MoTa, slab cut parallel to the (010) plane, approx. thickness: 14 Å, orientation: {110} (parent cubic basis), substitution: W for outermost Ta by GGA-PBEsol => work function 4.70 eV
SnHgSeTe (space group R3m), sheet, 2 layers by PBEsol+D3 (remark: doubtful) => work function 4.64 eV
Pt2Mo-type VNi2 (space group Immm), (001) surface, 15.0 Å film by GGA-PBE => work function 4.89 eV
pyrite-type Bi2Pt (001), 10.1 Å thick film by r²SCAN => work function 4.08 eV
PtSnNbS6 (space group Cm, #8), two-dimensional (2D) nanosheet, 2-layer-thick film by PBE+D3(BJ) (remark: doubtful) => work function 5.02 eV
NiSb2, slab cut parallel to the (100) plane, around 10 Å in thickness by GGA-PBEsol => work function 4.48 eV
TiRuGe, (001) film, about 12 Å thick (on the ordered crystal's own axes) by rSCAN => work function 3.99 eV
Sn2Na (100) (space group Fmmm, #69), 11.6 Å thick film by GGA-PBE => work function 3.32 eV
Fe2KAs2 (101) (space group I4/mmm, #139), 7.2 Å thick film by GGA-PBE => work function 3.91 eV
TiTaSi4 (space group F222), (110) surface, 6.2 Å film by r²SCAN => work function 4.23 eV
Al2Cd, slab cut parallel to the (100) plane, approx. thickness: 7 Å, orientation: {110} (parent cubic basis), substitution: Mg for outermost Cd by GGA-PBE => work function 3.64 eV
NiLiO2 (001) (space group I41/amd, #141), 8.3 Å thick film by GGA-PBE => work function 4.86 eV